r2SCAN+rVV10 run on Tl₂SbF₅ (Cmcm) finished: average on-site force constant of Tl = 36 N/m, average on-site force constant of Sb = 314 N/m, average on-site force constant of F = 77 N/m
r2SCAN+U run on Al₄VO₇ (Cmcm) finished: average on-site force constant of Al = 456 N/m, average on-site force constant of V = 182 N/m, average on-site force constant of O = 298 N/m
r2SCAN+U run on BiCrGeO₆ (P4₂nm) finished: average on-site force constant of Bi = 470 N/m, average on-site force constant of Cr = 348 N/m, average on-site force constant of Ge = 352 N/m, average on-site force constant of O = 234 N/m
r2SCAN+U run on MnGa₄O₈ (C2/m) finished: average on-site force constant of Mn = 451 N/m, average on-site force constant of Ga = 328 N/m, average on-site force constant of O = 263 N/m
r2SCAN run on alpha-LaS2 (P21/c) finished: average on-site force constant of La = 119 N/m, average on-site force constant of S = 106 N/m
r2SCAN run on tetragonal pentatantalum trisilicide finished: average on-site force constant of Ta = 248 N/m, average on-site force constant of Si = 245 N/m
r2SCAN run on Ag₃CuS₂ (I4₁/a) finished: average on-site force constant of Ag = 50 N/m, average on-site force constant of Cu = 114 N/m, average on-site force constant of S = 119 N/m
r2SCAN run on double perovskite Sr₂InReO₆ finished: average on-site force constant of Sr = 101 N/m, average on-site force constant of In = 267 N/m, average on-site force constant of Re = 566 N/m, average on-site force constant of O = 166 N/m
r2SCAN+U run on MnTi₂GeO₆ (R3) finished: average on-site force constant of Mn = 95 N/m, average on-site force constant of Ti = 339 N/m, average on-site force constant of Ge = 155 N/m, average on-site force constant of O = 173 N/m
r2SCAN+rVV10 run on CsYSe₄ (P4/nbm) finished: average on-site force constant of Cs = 30 N/m, average on-site force constant of Y = 122 N/m, average on-site force constant of Se = 106 N/m
r2SCAN+rVV10 run on Sc(NH₃)Br₃ (P1̄) finished: average on-site force constant of Sc = 160 N/m, average on-site force constant of N = 799 N/m, average on-site force constant of H = 263 N/m, average on-site force constant of Br = 65 N/m
r2SCAN+rVV10 run on ordered Mg₀.₂Cd₀.₈Te (R3m) finished: average on-site force constant of Mg = 79 N/m, average on-site force constant of Cd = 77 N/m, average on-site force constant of Te = 101 N/m
r2SCAN run on Ca₂RhNbO₆ (P2₁/c) finished: average on-site force constant of Ca = 117 N/m, average on-site force constant of Rh = 473 N/m, average on-site force constant of Nb = 454 N/m, average on-site force constant of O = 205 N/m
r2SCAN+U+rVV10 run on CoTeO₄ (P2/m) finished: average on-site force constant of Co = 191 N/m, average on-site force constant of Te = 662 N/m, average on-site force constant of O = 228 N/m
r2SCAN+rVV10 run on PdTi₂S₆ (P1̄) finished: average on-site force constant of Pd = 196 N/m, average on-site force constant of Ti = 208 N/m, average on-site force constant of S = 150 N/m
r2SCAN+U run on BaCoV₂O₈ (P3̄) finished: average on-site force constant of Ba = 66 N/m, average on-site force constant of Co = 504 N/m, average on-site force constant of V = 724 N/m, average on-site force constant of O = 242 N/m
r2SCAN run on AgRuO4 (I41/a) finished: average on-site force constant of Ag = 47 N/m, average on-site force constant of Ru = 793 N/m, average on-site force constant of O = 213 N/m
r2SCAN run on ferroelectric rubidium dihydrogen phosphate finished: average on-site force constant of Rb = 37 N/m, average on-site force constant of H = 171 N/m, average on-site force constant of P = 1045 N/m, average on-site force constant of O = 387 N/m
r2SCAN run on ordered Hg₀.₂₅Cd₀.₇₅O (Pmn2₁) finished: average on-site force constant of Hg = 92 N/m, average on-site force constant of Cd = 143 N/m, average on-site force constant of O = 141 N/m
r2SCAN run on ScHf₆N₈ (Fm3̄m) finished: average on-site force constant of Sc = 313 N/m, average on-site force constant of Hf = 258 N/m, average on-site force constant of N = 215 N/m
r2SCAN+U run on V₄O₇F₅ (P1) finished: average on-site force constant of V = 579 N/m, average on-site force constant of O = 278 N/m, average on-site force constant of F = 127 N/m
r2SCAN+U run on orthorhombic lanthanum ferrite finished: average on-site force constant of La = 174 N/m, average on-site force constant of Fe = 248 N/m, average on-site force constant of O = 156 N/m
r2SCAN+rVV10 run on BaTm2Se4 (Pnma) finished: average on-site force constant of Ba = 73 N/m, average on-site force constant of Tm = 123 N/m, average on-site force constant of Se = 97 N/m
r2SCAN+rVV10 run on PbV₂O₆ (lead metavanadate) (C2/m) finished: average on-site force constant of Pb = 89 N/m, average on-site force constant of V = 656 N/m, average on-site force constant of O = 239 N/m
r2SCAN run on Cs3AlO3 (P21/c) finished: average on-site force constant of Cs = 42 N/m, average on-site force constant of Al = 423 N/m, average on-site force constant of O = 164 N/m
r2SCAN run on TmBi₂O₄I (P4/mmm) finished: average on-site force constant of Tm = 170 N/m, average on-site force constant of Bi = 213 N/m, average on-site force constant of O = 153 N/m, average on-site force constant of I = 45 N/m
r2SCAN+rVV10 run on Bi2OS2 (P4/nmm) finished: average on-site force constant of Bi = 120 N/m, average on-site force constant of O = 127 N/m, average on-site force constant of S = 77 N/m
r2SCAN run on Zn2Ge3O8 (P4332) finished: average on-site force constant of Zn = 181 N/m, average on-site force constant of Ge = 450 N/m, average on-site force constant of O = 276 N/m
r2SCAN run on BaSnTeO6 (P-31c) finished: average on-site force constant of Ba = 84 N/m, average on-site force constant of Sn = 440 N/m, average on-site force constant of Te = 736 N/m, average on-site force constant of O = 226 N/m
r2SCAN+rVV10 run on β-lithium aluminium hydride finished: average on-site force constant of Li = 24 N/m, average on-site force constant of Al = 246 N/m, average on-site force constant of H = 81 N/m
r2SCAN+U run on Rb₂CoF₄ (I4/mmm) finished: average on-site force constant of Rb = 48 N/m, average on-site force constant of Co = 204 N/m, average on-site force constant of F = 75 N/m
r2SCAN+rVV10 run on AgIn2AsSe2 (I-4m2) finished: average on-site force constant of Ag = 50 N/m, average on-site force constant of In = 131 N/m, average on-site force constant of As = 160 N/m, average on-site force constant of Se = 115 N/m